Calculated properties

niobium phosphide NbP (space group I41md, No. 109), freestanding 0.66 nm thick membrane with (112) surface orientation, made, 6-atomic-layer slab, asymmetric termination, ordered Cl adsorption on the Nb-terminated top side at a coverage of 3.4 × 10¹⁴ atoms/cm² by r2SCAN (remark: not checked against measurements; magnetic here, unlike the bulk, perhaps spuriously) => adsorption energy per Cl atom relative to ½ Cl2 (negative = bound, no ZPE) -3.30 eV